## orthorhombic MnIrBi₃ in Cmmm
DFT (LDA) results
net magnetic moment μ: 0.76 μB per atom

## CoPtPdCu in F-43m
r2SCAN+rVV10 results
net magnetic moment μ: 0.66 μB per atom

## monoclinic CsFeI₂Br in C2/m, up-up-down spin configuration
DFT-r2SCAN results
net magnetic moment μ: 0.27 μB per atom

## CoN2 in Pnnm
DFT-PBEsol results
net magnetic moment μ: 0.17 μB per atom

## orthorhombic Mg₂NiO₃ in Immm
DFT-PBEsol results
net magnetic moment μ: 0.00 μB per atom

## triclinic Co₄FePtNi₁₂ in P1̄
DFT-PBEsol results
net magnetic moment μ: 0.97 μB per atom

## cubic VNbFe₄ in F4̄3m, same cell size and shape as VReFe₄
LDA (VWN) results
remark: doubtful
net magnetic moment μ: 0.40 μB per atom

## monoclinic TiMn₂S₆ in C2/m, external pressure of 4 GPa
DFT (LDA) results
net magnetic moment μ: 0.55 μB per atom

## tetragonal Nb₂Co₃NiSi₄ in P4̄m2
DFT-PBEsol results
net magnetic moment μ: 0.05 μB per atom

## orthorhombic Mn₅CoSi₆ in Immm
DFT-HSE06 results
remark: not the ground state
net magnetic moment μ: 1.03 μB per atom

## trigonal TaTi₂O₆ in P3̄1m, P3̄1m ordering, 67% unlike pairs
DFT-PBEsol results
net magnetic moment μ: 0.06 μB per atom

## monoclinic VPtSe₂Te₂ in Cm, FM configuration
rVV10 results
net magnetic moment μ: 0.16 μB per atom

## trigonal MgMoF₆ in P3̄1c
mBEEF results
net magnetic moment μ: 0.25 μB per atom

## Mn4Hg2SeTe5 in Cm, on the lattice of Cd4Hg2SeTe5
DFT-r2SCAN results
net magnetic moment μ: 1.67 μB per atom

## orthorhombic Mn₃NiAl₄ in Pmmm
SCAN+rVV10 results
net magnetic moment μ: 1.19 μB per atom

## trigonal BaTaCoO₆ in P312
PBEsol+SOC results
net magnetic moment μ: 0.22 μB per atom

## rhombohedral Ti₃CrC₄ in R3̄m
SCAN+rVV10 results
net magnetic moment μ: 0.19 μB per atom

## HfCrPt6 in P4/mmm
DFT-PBEsol results
net magnetic moment μ: 0.36 μB per atom

## orthorhombic ZrCrSb in Pnma, uniaxially strained by +0.8% along [010]
TM results
net magnetic moment μ: 0.00 μB per atom

## trigonal ZrV₂Se₆ in P3̄1m
r2SCAN+D3(BJ) results
net magnetic moment μ: 0.25 μB per atom

## trigonal Pu₂O₃ (diplutonium trioxide) in P3̄m1, uniaxially strained by +2.4% along [112̄0]
r2SCAN+SOC results
net magnetic moment μ: 1.94 μB per atom

## orthorhombic RhCo₃Ni₂ in Amm2
optB88-vdW results
net magnetic moment μ: 1.19 μB per atom

## tetragonal HfFePd₆ in P4/mmm, -2.4% (001) biaxial strain
rMS-RPBEl results
net magnetic moment μ: 0.54 μB per atom

## MnPdGa2 in P4/mmm
DFT-PBEsol results
remark: not the ground state
net magnetic moment μ: 0.51 μB per atom